Calculated properties

Q: What does r2SCAN on r2SCAN+rVV10 geometries give for a surface Co atom (bonded to H and 9 Co, and to Si of the adsorbate; 0.1 Å above the adsorbate-free surface's top heavy atom) beside reacted SiHMe3 (split into C3H9Si (on Co) and H (on Co)) on bare Co(0001) (coverage 1.19 per nm²) (remark: other products may be lower)?
A: The Bader charge of Co (ground state) is 0.07 e, the Bader charge of Co (with the core hole, counting its charge) is -0.04 e, the local spin moment of Co (ground state) is 1.75 μB and the local spin moment of Co (with the core hole) is 0.37 μB.

Q: What does r2SCAN on r2SCAN+rVV10 geometries give for a surface Co atom (bonded to H and 7 Si, and to B of the adsorbate; 0.4 Å below the adsorbate-free surface's top heavy atom) beside reacted B2H6 (split into B2H5 (on Co and Si) and H (on Co)) on bare CoSi2(111), ending in a Si-Co-Si trilayer (coverage 0.91 per nm²) (remark: other products may be lower)?
A: The Bader charge of Co (ground state) is -0.70 e and the Bader charge of Co (with the core hole, counting its charge) is -0.49 e.